Computed values

tetragonal MnNiAl in P4/nmm, no. 129 was studied in PET-OMat-S (machine-learned potential), where its volume per atom equals 11.6 Å³/atom.

Na3Ti2CoO6 in C2/m was studied in DFT-LDA (remark: doubtful: it includes the strain energy of another functional's geometry), where its energy of mixing ΔE$_{mix}$ (reference states: NaCoO$_2$ and NaTiO$_2$, both in space group R$\bar{3}$m) equals -91.14 meV per atom.

Within MACE-MPA-0 (machine-learned potential), tetragonal YCo$_2$Ge$_2$ in I4/mmm, no. 139 (-1.5% equibiaxial strain in (001)) is found to have a volume per atom of 15.7 Å³/atom.

Within DFT (PBEsol), AlB3SbAs3 in Pm is found to have a lowest optical phonon frequency at Γ (imaginary shown as negative) of 71.07 cm-1.

Within vdW-DF3-opt2, tetragonal Cs$_2$Cd$_2$F$_4$BrCl in I4mm, no. 107 is found to have an E$_{form}$ of -2.16 eV/atom.

fergusonite LuNbO4 in C2/c was studied in SevenNet-l3i5+D3(BJ) (machine-learned potential), where its E$_{form}$ equals -3.17 eV/atom.

cubic PdBi$_2$ in Pa$\bar{3}$, no. 205 was studied in DFT-LDA, where its calculated bandgap energy equals 0.00 eV. Experiment gives PdBi2 (α, C2/m) a band gap of 0 eV (a metal, no gap).

Within r2SCAN meta-GGA, hexagonal ZrWIr$_6$ in P$\bar{6}$m2, no. 187 is found to have an E$_{form}$ of -0.58 eV/atom.

Within LAK, RuCo2Ag in P3m1 is found to have a magnetization M of 1.26 μB/atom.

Within r2SCAN meta-GGA, rhombohedral InGa$_4$AsP$_4$ in R3m, no. 160 is found to have a mass density of 4.510 g/cm3, an avg. NN distance r$_{NN}$ of 2.386 Å, a length of lattice vector a of 3.947 Å, a unit cell dimension c of 48.50 Å and a mean distance between the phosphorus site and the 4 closest atoms of 2.418 Å.

Au2HgSnSSe3 in Cm was studied in v2-sregTM, where its calculated bandgap energy equals 0.00 eV.

trigonal Zr$_2$N in P$\bar{3}$m1, no. 164 was studied in MS-PBEl, where its density of electronic states g(E) within roughly 0.2 eV on either side of the Fermi level equals 0.954 states/eV per atom, its average electron speed at the Fermi level equals 2.616 10⁵ m/s and its relative total energy (P42/mnm phase taken as zero) equals 44.24 meV per atom.